Calculated properties

CHGNet 0.3.0 (machine-learned potential) predicts that trigonal ZnCd₅O₆ (P31m, No. 157) has a compression modulus of 88 GPa.

DFT-HSE06 gives rhombohedral Rb₃K₂LiBi₂ (R-3m, No. 166) a compression modulus of 12 GPa.

DFT-PBEsol gives rhombohedral CaAg₄ZnGa₂ (R-3m, No. 166) a compression modulus of 68 GPa.

DFT-PBEsol gives hexagonal LaAuSi (P-6m2, No. 187) a compression modulus of 96 GPa.

DFT-PBEsol gives tetragonal Zr₅Ru₄Cu (P4/mmm, No. 123) a compression modulus of 179 GPa.

DFT-PBEsol predicts that tetragonal Sc₅Zn₄Al (P4/mmm, No. 123) has a compression modulus of 83 GPa.

EAM (force field) predicts that tetragonal Co₂Ag₅Al (P4mm, No. 99) has a compression modulus of 121 GPa.

Measurements on ZnS (sphalerite, F-43m) find a bulk modulus of 76.5 GPa (isothermal). rVV10 predicts that ZnS (C222) has a compression modulus of 76 GPa.